wurtzite AlN with 8.33% of the anions replaced by P, stress-free, Al48P4N44 cell, uniform polarization reversal through the layered hexagonal structure
functional: r2SCAN+rVV10
average anion displacement during polarization switching, measured against the cations: 1.192 Å
path-averaged effective charge of an anion: -2.93 e

neodymium-doped HfO2 in the polar Pca2_1 phase, Nd on 6.25% of cation sites with compensating V_O on 1.56% of O sites, (001) film at -2% biaxial strain, one quasi-random Hf30Nd2O63 cell, uniform polarization reversal with oxygen crossing the cation planes, through Pbcm
functional: r2SCAN+rVV10
average anion displacement during polarization switching, measured against the cations: 0.685 Å
path-averaged effective charge of an anion: -1.99 e

polar Pca2₁ phase of ZrO2 with 3.12 cat.% Sr and 6.25 cat.% Nb, stress-free, one quasi-random Zr29Nb2SrO64 cell, uniform polarization reversal through the tetragonal structure
functional: r2SCAN+rVV10
average anion displacement during polarization switching, measured against the cations: 0.576 Å
path-averaged effective charge of an anion: -1.98 e

o-Hf0.5Zr0.5O2 (Pca2_1) anion-doped with Se on 1.56% of the anion sublattice, stress-free, one quasi-random Hf16Zr16O63Se cell, uniform polarization reversal through the tetragonal structure
functional: r2SCAN+rVV10
remark: the tetragonal structure is distorted
average anion displacement during polarization switching, measured against the cations: 0.590 Å
path-averaged effective charge of an anion: -1.96 e